ordered Sc0.75Al0.25N (R-3m, rhombohedral), -1% biaxial strain in the (0001) plane
functional: PBEsol
energy relative to the unstrained cell: 3.691 meV/atom
mean in-plane stress, positive in tension: -5.461 GPa

ordered Si0.5Ge0.5 (R-3m, rhombohedral), +1.5% biaxial strain in the (0001) plane, other dimensions held
functional: r²SCAN
energy relative to the unstrained cell: 6.154 meV/atom
mean in-plane stress, positive in tension: 3.105 GPa

BeGaAlTe4 (I-4, tetragonal), +1.6% biaxial strain in the (001) plane, other dimensions held
functional: PBEsol
energy relative to the unstrained cell: 3.336 meV/atom
mean in-plane stress, positive in tension: 1.315 GPa

W5Ag (Cmmm, orthorhombic), +2% biaxial strain in the (001) plane
functional: MACE-MPA-0 (machine-learned potential)
energy relative to the unstrained cell: 15.19 meV/atom
mean in-plane stress, positive in tension: 7.089 GPa

ordered In1.5Al0.5S3 (Cm, monoclinic), +2.4% shear strain between [100] and [010]
functional: CHGNet 0.3.0+D3(BJ) (machine-learned potential)
remark: doubtful: the cells may differ in a second way, such as a distortion that only some of them made, so their differences needn't come from the stated change
energy relative to the unstrained cell: -0.025 meV/atom
shear stress: 0.154 GPa

ordered CdS0.8Se0.2 (Cm, monoclinic), +3% uniaxial strain along [010]
functional: r²SCAN
energy relative to the unstrained cell: 3.346 meV/atom
uniaxial stress, positive in tension: 1.370 GPa

ZrNbSb (I4/mmm, tetragonal), +2% biaxial strain in the (100) plane
functional: PET-MAD-S 1.6 (machine-learned potential)
energy relative to the unstrained cell: 3.324 meV/atom
mean in-plane stress, positive in tension: 1.353 GPa

chalcopyrite ZnSiN2, +1% biaxial strain in the (110) plane
functional: PET-OMat-S (machine-learned potential)
energy relative to the unstrained cell: 2.581 meV/atom
mean in-plane stress, positive in tension: 3.902 GPa

half-Heusler YNiSb, -2.4% biaxial strain in the (001) plane
functional: LDA
energy relative to the unstrained cell: 19.24 meV/atom
mean in-plane stress, positive in tension: -6.750 GPa

ordered Ta0.5Nb0.5Mo4 (Cmmm, orthorhombic), +1% biaxial strain in the (001) plane
functional: MACE-MPA-0 (machine-learned potential)
energy relative to the unstrained cell: 4.033 meV/atom
mean in-plane stress, positive in tension: 3.939 GPa

AlB2N3 (Cm, monoclinic), -3% uniaxial strain along [100]
functional: SCAN+rVV10
energy relative to the unstrained cell: 6.919 meV/atom
uniaxial stress, positive in tension: -8.320 GPa

CsSnGaF6 (P1, triclinic), -3.6% uniaxial strain along [001], other dimensions held
functional: HSE06
energy relative to the unstrained cell: 1.512 meV/atom
uniaxial stress, positive in tension: -0.709 GPa

wurtzite ZnTe (P63mc), +3.6% shear strain between [11-20] and [0001]
functional: r²SCAN
energy relative to the unstrained cell: 2.413 meV/atom
shear stress: 0.745 GPa

Cs2SeF2Cl4 (I4/mmm, tetragonal), +1.5% uniaxial strain along [110]
functional: r²SCAN
energy relative to the unstrained cell: 0.263 meV/atom
uniaxial stress, positive in tension: 0.195 GPa

L12 TaRh3 (Pm-3m, cubic), -1.2% uniaxial strain along [110]
functional: PET-OMAD-S (machine-learned potential)
energy relative to the unstrained cell: 2.610 meV/atom
uniaxial stress, positive in tension: -5.036 GPa

SiC (P3m1), +1.5% biaxial strain in the (11-20) plane
functional: BEEF-vdW
energy relative to the unstrained cell: 7.686 meV/atom
mean in-plane stress, positive in tension: 7.765 GPa

Ag2HgGeTe4 (I-4, tetragonal), -0.75% biaxial strain in the (001) plane
functional: LDA
energy relative to the unstrained cell: 0.493 meV/atom
mean in-plane stress, positive in tension: -0.339 GPa

Bi4Sb2S3 (P-3m1, trigonal), +2.25% biaxial strain in the (0001) plane, other dimensions held
functional: LDA
energy relative to the unstrained cell: 10.54 meV/atom
mean in-plane stress, positive in tension: 2.825 GPa

CaSnTe2 (P4/mmm, tetragonal), -3% biaxial strain in the (001) plane
functional: revTPSS
energy relative to the unstrained cell: 23.43 meV/atom
mean in-plane stress, positive in tension: -4.192 GPa

InAl2NP2 (I-4m2, tetragonal), +1.5% shear strain between [100] and [001]
functional: r²SCAN
energy relative to the unstrained cell: 0.735 meV/atom
shear stress: 0.885 GPa

FrGaO2 (I-42d, tetragonal), -2.4% biaxial strain in the (001) plane
functional: PBEsol
energy relative to the unstrained cell: 5.381 meV/atom
mean in-plane stress, positive in tension: -1.951 GPa

Sc2O2Se (P-3m1), -1% uniaxial strain along [0001]
functional: r²SCAN
energy relative to the unstrained cell: 0.939 meV/atom
uniaxial stress, positive in tension: -1.959 GPa

HgPtCl6 (C2/m), +3% uniaxial strain along [001]
functional: MACE-MPA-0+D3(BJ) (machine-learned potential)
energy relative to the unstrained cell: 1.473 meV/atom
uniaxial stress, positive in tension: 0.613 GPa

rhombohedral KNbO3 (R3m, rhombohedral), +1.5% uniaxial strain along [1-100]
functional: PET-OMat-S (machine-learned potential)
energy relative to the unstrained cell: 0.239 meV/atom
uniaxial stress, positive in tension: 0.643 GPa

ordered Sn0.25Si0.75 (R-3m, rhombohedral), -3% biaxial strain in the (0001) plane
functional: HSE12s
energy relative to the unstrained cell: 25.86 meV/atom
mean in-plane stress, positive in tension: -6.380 GPa

Cs3TlF4 (R3m, rhombohedral), -1% biaxial strain in the (0001) plane
functional: TM
energy relative to the unstrained cell: 0.736 meV/atom
mean in-plane stress, positive in tension: -0.322 GPa

wurtzite GaP (P6_3mc, hexagonal), -1.5% biaxial strain in the (10-10) plane
functional: r²SCAN
energy relative to the unstrained cell: 5.751 meV/atom
mean in-plane stress, positive in tension: -3.093 GPa

HfSnO4 (Cmmm, orthorhombic), +1% biaxial strain in the (001) plane
functional: PBEsol
energy relative to the unstrained cell: 2.432 meV/atom
mean in-plane stress, positive in tension: 3.331 GPa

In3BN3P (P3m1, trigonal), +2% biaxial strain in the (11-20) plane
functional: MACE-MPA-0 (machine-learned potential)
energy relative to the unstrained cell: 6.586 meV/atom
mean in-plane stress, positive in tension: 3.389 GPa

InAsS (P2_1/m, monoclinic), +0.8% uniaxial strain along [100]
functional: BEEF-vdW
energy relative to the unstrained cell: 0.043 meV/atom
uniaxial stress, positive in tension: 0.101 GPa

ordered BeSe0.5Te0.5 (I-42d, tetragonal), +1.5% biaxial strain in the (100) plane
functional: r²SCAN
energy relative to the unstrained cell: 3.401 meV/atom
mean in-plane stress, positive in tension: 1.794 GPa

CaGe3S4 (Pm), +2.4% biaxial strain in the (010) plane, other dimensions held
functional: BEEF-vdW
energy relative to the unstrained cell: 4.633 meV/atom
mean in-plane stress, positive in tension: 1.311 GPa